crystal; space group; system; functional; remark; result
ZrO₂ with the monoclinic P21/c structure, La acceptors on 12.5% of the cation sublattice, O-site vacancies (3.12%) providing charge compensation; -; film constrained in plane to the (001) net of the polar phase, biaxially strained by 0%, own lowest-energy orientation, alloy modeled by one Zr₂₈La₄O₆₂ SQS; DFT-PBEsol; not checked against measurements; "shortest pseudocubic lattice parameter 5.127 Å; second-longest pseudocubic lattice parameter 5.257 Å; max(a_pc, b_pc, c_pc) 5.373 Å"
surface-bound SiO on (101̄1)-oriented hexagonal MoSi₂ with silicon termination; -; -; optB88-vdW//rev-vdW-DF2; the same calculation in rev-vdW-DF2 missed its lab check on binding energies; "harmonic Gibbs free energy of adsorption at 10 Pa and 200 °C -1.39 eV; harmonic Gibbs free energy of adsorption at 10 Pa and 300 °C -1.14 eV; harmonic Gibbs free energy of adsorption at 10 Pa and 400 °C -0.89 eV"
gas-phase dissociation SnMe3(NMe2) → SnMe2(NMe2) + CH3; -; -; B2GP-PLYP-D3(BJ)//ωB97X-D3(BJ); not checked against measurements; bond dissociation energy D_0 2.74 eV
gaseous Ru(tBu-dad)⁺; -; cation of: (1,4-di-tert-butyl-1,4-diazabutadiene)ruthenium; ωB97M-V//ωB97X-D3(BJ); -; ground-state multiplicity 2
gaseous SeH(SiMe3); -; name: hydrido(trimethylsilyl)selenium; binary-encounter-Bethe (BEB) theory on Hartree-Fock orbitals with an ωB97M-V threshold; not checked against measurements; "electron-impact total ionization cross section (TICS) at 70 eV 16.5 Å²; electron-impact total ionization cross section (TICS) at 100 eV 15.6 Å²; electron-impact total ionization cross section (TICS) at 200 eV 11.9 Å²; electron-impact total ionization cross section (TICS) at 500 eV 6.76 Å²; electron-impact total ionization cross section (TICS) at 1000 eV 4.04 Å²"
(0001)-oriented wurtzite-type Al₀.₇₅Sc₀.₂₅N between Zr(0001) electrodes at zero bias; -; 8 cation planes thick, ordered alloy with zigzag chains of the rarer cation, hcp Zr strained to fit the film, single domain, planes counted from the interface that the polarization points away from; r2SCAN+rVV10; "not checked against measurements; an interface reacted"; "out-of-plane polar cation–anion displacement δ_z in cation plane 7 0.57 Å; out-of-plane polar cation–anion displacement δ_z in cation plane 8 0.57 Å"
SiHBr* → SiBr* + H* on the Si-terminated C54-TiSi₂(111) surface; -; -; r2SCAN+rVV10//rev-vdW-DF2; not checked against measurements; reaction energy with each species adsorbed separately 0.11 eV
B2 RuAl; Pm-3m; Pd on Al's site; RPBE; not checked against measurements; "defect relaxation volume 2.9 Å3; rate of change of formation energy with (001) in-plane biaxial tensile strain -37 meV/%; strain derivative of the defect formation energy under uniaxial tension along [100] -13 meV/%"
Cu₂O(100) slab with 5.6 bridge-bonded OH per nm² (native Cu oxide model); -; "reaction Ru(EtCp)2 → C14H17Ru* + H* (by C-H scission; Ru(EtCp)2 = bis(ethylcyclopentadienyl)ruthenium) at a full inhibitor layer of butylphosphonic acid (bound by BuPO3H2 + OH* → PC4H10O3* + H2O; 5.6 per nm²), less one molecule per cell,, lateral cell area: 1.43 nm²"; HSE06-D3(BJ)//r2SCAN+rVV10; "not checked against measurements; a surface atom is drawn up, over an unknown barrier; from a constrained structure, not a true saddle; the reference layer relaxed to a lower form"; "E_TS relative to the separated reactants 3.03 eV; transition-state energy relative to the adsorbed state 3.73 eV; change in transition-state energy on inhibition, inhibited minus uninhibited, most favourable site on each surface 2.58 eV"
monoclinic HfO₂(1̄11) fluorinated to 18.3 F atoms/nm²; -; Si atom (bonded to 2 N and 2 C) of intact adsorbed SiMe2(NMe2)2, surface coverage 0.76 nm⁻²; r2SCAN on r2SCAN+rVV10 geometries; "the surface is metastable, as it has a lower form; a bond of the surface opens"; "Si Bader charge (ground state) 2.89 e; net Bader charge of the core-ionized silicon atom, core-hole charge included 2.28 e; increase in the adsorbate's Bader electron population with the core hole (an overestimate of the charge transfer) 0.11"
hydroxyl-covered wurtzite ZnO(0001) (bridging OH coverage 5.6 nm⁻²); -; inhibitor layer of butanethiol (bound by BuSH + OH* → C4H9S* + H2O), lateral cell area: 1.44 nm²; r2SCAN+rVV10; this method missed its lab check on layers' densities and losses; saturation uptake per unit area, until sites run out or further molecules gain over 1.0 eV less than the first 5.5 molecules per nm²
Si; -; tungsten at an interstitial site (Wᵢ), energetically preferred configuration in each charge state; DFT-HSE06; -; "ΔE^f (q = 0, hydrostatic, ΔV/V_0 = -1.5%) 24 meV; ΔE^f (q = 0, hydrostatic, ΔV/V_0 = +1.5%) -20 meV; formation energy relative to the unstrained crystal at -2% biaxial strain in the (001) plane, most stable orientation, defect charge 0 46 meV; formation energy relative to the unstrained crystal at +2% biaxial strain in the (001) plane, most stable orientation, defect charge 0 -28 meV; strain-induced shift in formation energy for the lowest-energy defect orientation, uniaxial stress along [110], -1% strain, q = 0 7 meV; strain-induced shift in formation energy for the lowest-energy defect orientation, uniaxial stress along [110], +1% strain, q = 0 -11 meV"
a-InGaZnO₄ (cooling rate 270 K/ps); -; "O atom (bonded to 1 In and 2 Ga; 2.62 Å from the defect) at interstitial H (charge +1; as a hydroxyl; nearest metals Zn at 2.5 Å, In at 2.8 Å, In at 2.8 Å, Ga at 3.0 Å and In at 3.1 Å)"; LAK on r2SCAN geometries; "such values missed their lab check; a learned potential made the glass"; ¹⁷O quadrupolar coupling constant C_Q 4.85 MHz
loss of one H atom from adsorbed CH₂CCH₂ to the Al/Ir-terminated IrAl(110) surface, leaving CH₂CCH* and H*; -; -; harmonic transition-state theory on rev-vdW-DF2; this method missed its lab check on barriers; "log10 of the forward rate coefficient in s⁻¹ at 200 °C 8.1; log10 of the forward rate coefficient in s⁻¹ at 300 °C 9.0; log10 of the forward rate coefficient in s⁻¹ at 400 °C 9.6; log₁₀(k_−1/s⁻¹), reverse step, per site with θ = 1 for each reacting adsorbate, T = 300 °C 1.3; log10 of the reaction probability per gas-surface collision at 300 °C 0.0"
dissociative electron attachment to gas-phase SiF(OSiH₃) producing SiF⁻ and SiH₃O; -; -; ωB97M-V//ωB97X-D3(BJ); not checked against measurements; thermochemical threshold at 0 K 4.97 eV
clean Cu(111) vs. β-Si₃N₄(0001) bearing 6.0 OH/nm² and 6.0 NH/nm²; -; "initial uptake of HfCl4 after the inhibitor bis(dimethylamino)dimethylsilane (100 Pa; a full layer wherever it stays), under 10 Pa of precursor"; transition-state theory on optB88-vdW//r2SCAN+rVV10 (no better than guessing on published processes); "r2SCAN+rVV10 missed its lab check on sticking probabilities; first steps on ideal surfaces, not a film's selectivity; the limits are for a further step that takes 1 s or no time; the slab has a lower form; this approach missed its lab check on selectivity; uptake on hydroxylated Si3N4 may be too low"; "lower end of the estimated range of log10 of the Cu(111) versus hydroxylated Si₃N₄ uptake-rate ratio at 150 °C 3.9; lower end of the estimated range of log10 of the Cu(111) versus hydroxylated Si₃N₄ uptake-rate ratio at 250 °C 1.1; lower end of the estimated range of log10 of the Cu(111) versus hydroxylated Si₃N₄ uptake-rate ratio at 350 °C -0.9; upper limit of log10 of the uptake rate on Cu(111) over that on hydroxylated Si₃N₄ at 150 °C 12.0; upper limit of log10 of the uptake rate on Cu(111) over that on hydroxylated Si₃N₄ at 250 °C 10.6; upper limit of log10 of the uptake rate on Cu(111) over that on hydroxylated Si₃N₄ at 350 °C 9.7"